{"formula": "trigonal SnPbMgS₃", "sg": "P3m1", "case": "aluminum on the tin site (site 1 of 2), site fraction 1/8", "xc": "HSE06", "substitutional energy [eV]": -0.81}
{"formula": "hexagonal Al₉Ni₂Sr", "sg": "P6/mmm", "case": "neutral vacancy on the aluminum sublattice (2-fold site), 24 atoms per supercell", "xc": "rSCAN", "density of states within about 0.4 eV of the Fermi energy [states/eV per atom]": 0.243}
{"formula": "monoclinic Ti₄HfC₅", "sg": "C2/m", "case": "(110) surface plane, 8.8-Å-thick slab", "xc": "PET-OMat-S (machine-learned potential)", "surface energy per unit area [J/m²]": 3.30}
{"formula": "orthorhombic Ni₃PtCoFe₃", "sg": "Fmmm", "xc": "optB88-vdW", "remark": "doubtful: it includes the strain energy of another functional's geometry", "E_form [eV atom⁻¹]": -0.07}
{"formula": "monoclinic OsHBr₆", "sg": "C2/m", "xc": "r2SCAN+D3(BJ)", "calculated band gap [eV]": 0.38}
{"formula": "tetragonal CoEuGe₃", "sg": "I4mm", "case": "(100) surface plane, 6.4-Å-thick slab", "xc": "HSE06", "remark": "doubtful", "density of states within about 0.2 eV of the Fermi energy [states/eV per atom]": 0.214, "degree of spin polarisation around E_F [%]": 36.81}
{"formula": "AuSn3", "sg": "C2", "case": "neutral Sn-on-Au antisite, 32-atom cell, Sn-rich", "xc": "PET-OMat-S (machine-learned potential)", "defect formation enthalpy ΔH_f [eV]": 0.41}
{"formula": "rhombohedral Mg₄RbSb₃", "sg": "R3̄m", "case": "bismuth on the magnesium site (4-fold site), site fraction 1/16", "xc": "LDA", "remark": "doubtful", "total magnetic moment per cell [μ_B]": 0.323, "maximum spin magnetic moment on a single atom [μ_B]": 0.074}